DFT results

Compound; Symmetry; Case; Functional; Result
La3Zn2Ga; P4/mmm; +1.5% biaxial strain in the (100) plane, other dimensions held; r2SCAN meta-GGA; "mean distance to the closest neighbouring atom 3.273 Å; distance from lanthanum to the closest atom in its first coordination shell 3.258 Å; maximum first-shell bond length around lanthanum 3.329 Å"
W2AuPd3; Pmm2; +2.4% uniaxial strain along [001]; EAM (force field); volume per atom 17 Å³/atom